With vdW-DF, we obtain for ZnVAsO6 in Cm, No. 8 a cell volume per atom of 13.2 A^3/atom.